Calculated properties

Li on Ga's site next to interstitial Li in wurtzite GaN [P63mc] (charge 0, spin 1/2, about Cs symmetry, nucleus: N with 3 Ga at 1.94 to 1.97 Å and 1 Li at 1.96 Å, with the most spin) was studied in DD-PBE0 on HSE06 geometries, where its ¹⁴N isotropic hyperfine coupling constant equals 23.0 MHz, its ¹⁴N anisotropic hyperfine constant b (A∥ = a + 2b) equals 33.3 MHz, its ¹⁴N NQCC equals 3.74 MHz and its net spin within the atom's Voronoi cell equals 0.698 electrons.
A B-on-N antisite defect in BN [No. 216] (charge +3, spin 1/2, about C1 symmetry, nucleus: N with 5 B at 1.58 to 1.71 Å, 1.7 Å from the atom with the most spin) was studied in DD-PBE0 on HSE06 geometries (remark: this charge is never the stable one), where its ¹⁴N isotropic hyperfine coupling constant equals 7.21 MHz, its ¹⁴N anisotropic hyperfine constant b (A∥ = a + 2b) equals 2.31 MHz, its ¹⁴N NQCC equals 2.22 MHz and its net spin within the atom's Voronoi cell equals 0.034 electrons.
Within r²SCAN on HSE06 geometries, Mg on Al's site next to Zn on Al's site in wurtzite AlN [P63mc] (charge +1, spin 3/2, about C1 symmetry, nucleus: N with 3 Al at 1.89 to 1.92 Å and 1 Zn at 2.07 Å, 6.12 Å from the atom with the most spin) (remark: the ground state is unsure; in a test radical the isotropic part was over 25% off the all-electron value) is found to have a ¹⁴N isotropic hyperfine coupling constant of 8.51 MHz and a ¹⁴N anisotropic hyperfine constant b (A∥ = a + 2b) of 6.75 MHz.